{"compound": "CsClF(110) slab", "space_group": "I4/mmm, no. 139", "system": "6.0 Å film", "method": "SOGGA", "electron affinity (EA) [eV]": 2.5}
{"compound": "2H-YCuO2(11-20) slab", "system": "7.0 Å film", "method": "DFT-PBEsol", "electron affinity (EA) [eV]": 1.9}
{"compound": "orthorhombic sodium tetrafluoroborate(100) slab", "system": "10.2 Å film", "method": "r2SCAN+D4", "electron affinity (EA) [eV]": 1.0}
{"compound": "RuTlF6(11-20) slab", "space_group": "R-3m, no. 166", "system": "3.8 Å film", "method": "DFT-HSE06", "electron affinity (EA) [eV]": 6.2}